{"formula": "Cu2STe", "sg": "P4mm", "case": "Sb substituting for S, 12.5% Sb", "xc": "PBE+D3(BJ)", "lattice parameter a [Å]": 3.682, "unit-cell parameter c [Å]": 5.509, "average distance from the impurity site to the 4 nearest atoms [Å]": 2.672, "per-atom volume change ΔV/V_0 [%]": 1.900}
{"formula": "MoAlB", "sg": "C2/c, No. 15", "case": "Zn_Al center, 1 of 10 replaced", "xc": "GGA-PBEsol", "lattice parameter a [Å]": 3.184, "unit-cell parameter b [Å]": 13.99, "unit-cell parameter c [Å]": 3.088, "average distance from the dopant site to its nearest neighbor [Å]": 2.320, "per-atom volume change ΔV/V_0 [%]": -0.181}
{"formula": "Hf2CSi", "sg": "Imm2, No. 44", "case": "O_C center, 1 of 8 replaced", "xc": "r²SCAN", "lattice parameter a [Å]": 3.103, "unit-cell parameter b [Å]": 7.531, "unit-cell parameter c [Å]": 5.054, "average distance from the impurity site to the 2 nearest atoms [Å]": 2.147, "per-atom volume change ΔV/V_0 [%]": 1.672}
{"formula": "AlF3", "sg": "Cmcm", "case": "Pb substituting for Al (site 1 of 2), 1 in 6", "xc": "GGA-PBEsol", "lattice parameter a [Å]": 7.120, "unit-cell parameter b [Å]": 12.25, "unit-cell parameter c [Å]": 7.320, "average distance from the impurity site to the 6 nearest atoms [Å]": 2.217, "per-atom volume change ΔV/V_0 [%]": 5.840}
{"formula": "ordered Mg0.5Zn0.5O", "sg": "P-6m2, No. 187", "xc": "GGA-PBEsol", "lattice parameter a [Å]": 3.475, "unit-cell parameter c [Å]": 4.281}
{"formula": "MoF3", "sg": "R-3c, No. 167", "case": "Mn_Mo center, 1 of 8 replaced", "xc": "GGA-PBEsol", "lattice parameter a [Å]": 5.356, "unit-cell parameter c [Å]": 14.23, "average distance from the impurity site to the 6 nearest atoms [Å]": 2.093, "per-atom volume change ΔV/V_0 [%]": 0.390}
{"formula": "GeSi2", "sg": "P1, No. 1", "case": "In_Si center (site 4 of 8), 1 of 16 replaced", "xc": "GGA-PBE", "lattice parameter a [Å]": 3.951, "unit-cell parameter b [Å]": 6.830, "unit-cell parameter c [Å]": 10.55, "average distance from the impurity site to the 4 nearest atoms [Å]": 2.569, "per-atom volume change ΔV/V_0 [%]": 2.589}
{"formula": "LaFeSi", "sg": "P4/nmm", "case": "Co substituting for Fe, 1 in 8", "xc": "GGA-PBE", "lattice parameter a [Å]": 4.075, "unit-cell parameter c [Å]": 7.261, "average distance from the impurity site to the 4 nearest atoms [Å]": 2.338, "per-atom volume change ΔV/V_0 [%]": 0.001}